Task: estimate the DFT-LDA result for cubic OsCo in Pm-3m.
Answer: net magnetic moment μ 0.6 μ_B/atom

Task: estimate the HSEsol result for rhombohedral Fe₃AsO₇ in R3m (ferromagnetic order).
Answer: net magnetic moment μ 1.4 μ_B/atom

Q: What does DFT (PBEsol) give for orthorhombic MnFeRuNi₅ in Pmm2?
A: The net magnetic moment μ is 0.9 μ_B/atom.

Task: estimate the WC result for tetragonal Mn₃Co₃Sn₂ in P-4m2 (biaxially strained by -0.8% in the (001) plane).
Answer: net magnetic moment μ 1.5 μ_B/atom

Q: What does DFT-LDA give for hexagonal GdCl₃ (uniaxial strain ∥ [0001]: +2%)?
A: The net magnetic moment μ is 1.8 μ_B/atom.
Experimentally, unstrained GdCl3 (P63/m) has a saturation moment per atom of 1.75 μB.

Task: estimate the WC result for Heusler MnCo₂Si in Fm-3m.
Answer: net magnetic moment μ 1.2 μ_B/atom
When MnCo2Si (Fm-3m) is measured, the saturation moment per atom is 1.27 μB.

Q: What does r2SCAN meta-GGA give for monoclinic Pd₃Co in C2/c?
A: The net magnetic moment μ is 0.8 μ_B/atom.
As measured, Pd3Co (phase not stated) has a saturation moment per atom of 0.85 μB (extrapolated to 0 K and infinite field, magnetic induction).

Task: estimate the r2SCAN meta-GGA result for hexagonal Na₂MnGe₃O₉ in P6₃/m.
Answer: net magnetic moment μ 0.0 μ_B/atom

Task: estimate the HSE06 hybrid DFT result for monoclinic VSnS₄ in P2/m (biaxially strained by +1.5% in the (100) plane) (remark: not the ground state).
Answer: net magnetic moment μ 0.0 μ_B/atom

Q: What does MS2 give for CsCl-type HfCo (remark: not the ground state; doubtful)?
A: The net magnetic moment μ is 0.5 μ_B/atom.

Task: estimate the rev-vdW-DF2 result for orthorhombic As₂CoAlO₆ in Pmm2.
Answer: net magnetic moment μ 0.4 μ_B/atom

Task: estimate the DFT (PBEsol) result for Li7Mn4IrO12 in C2.
Answer: net magnetic moment μ 0.6 μ_B/atom

Q: What does DFT-LDA give for orthorhombic LaCoO₃ in Imma (-4.5% biaxial strain parallel to (010), zero out-of-plane strain)?
A: The net magnetic moment μ is 0.2 μ_B/atom.
Measurements on LaCoO3 (phase not stated) find a saturation moment per atom of 0.14 μB (epitaxial film under tensile strain).

Task: estimate the PW91 result for hexagonal Fe₃TlTe₃ in P6₃/m.
Answer: net magnetic moment μ 0.9 μ_B/atom

Task: estimate the DFT-LDA result for L12 Ni₃Fe.
Answer: net magnetic moment μ 1.2 μ_B/atom
Experimentally, it has a saturation moment per atom of 1.22 μB (single crystal, 300 K, atomically ordered, volume magnetization).

Task: estimate the DFT (PBE) result for Heusler MnNi₂Ge.
Answer: net magnetic moment μ 1.0 μ_B/atom

Task: estimate the DFT-LDA result for rhombohedral CdMnSeTe in R3m (uniaxial strain ∥ [0001]: -1%) (remark: not the ground state).
Answer: net magnetic moment μ 1.2 μ_B/atom

Q: What does PBE+U give for orthorhombic K₂Tl₃FeO₄ in Ibam?
A: The net magnetic moment μ is 0.0 μ_B/atom.

Q: What does DFT (PBEsol) give for tetragonal Ba₂FeNbO₆ in P4/mmm (uniaxial strain ∥ [001]: +2.4%) (remark: not the ground state)?
A: The net magnetic moment μ is 0.4 μ_B/atom.

Q: What does DFT (PBE) give for orthorhombic FeNiB₂ in Imma?
A: The net magnetic moment μ is 0.2 μ_B/atom.

Task: estimate the PBE+U result for monoclinic Li₂Mn₃NbO₈ in C2/m.
Answer: net magnetic moment μ 0.3 μ_B/atom

Q: What does HSE03 give for TiFeTe4 in P2/m?
A: The net magnetic moment μ is 0.0 μ_B/atom.

Task: estimate the PBE0 result for rhombohedral BiFeO₃.
Answer: net magnetic moment μ 0.0 μ_B/atom
In the lab, BiFeO3 (perovskite) shows a saturation moment per atom of 0.01 μB (in a saturating field, 5 K, weak ferromagnetism of canted antiferromagnet, epitaxial film, SQUID magnetometry).

Task: estimate the r2SCAN meta-GGA result for orthorhombic BaVSi₂O₇ in Cmcm.
Answer: net magnetic moment μ 0.1 μ_B/atom